* reaction Zr(CH3CH(CH2)CH3)Br3* + H* → ZrBr3* + CH3CH(CH3)CH3* on Al-terminated D023-ZrAl3(110): rev-vdW-DF2 zirconium-carbon distance in the activated complex (bond being broken) 2.43 Å, d_TS(C-H), forming bond 1.54 Å, absolute value of the transition-state imaginary frequency, frozen slab 841 1/cm, net adsorbate charge at the transition state from Bader analysis -1.40 e, zero-point energy correction to the forward activation energy -0.01 eV